| Crystal | Symmetry | Method | Theoretical smallest direct gap [eV] |
|---|---|---|---|
| B4C3 | R-3m | DFT-PBEsol | 2.232 |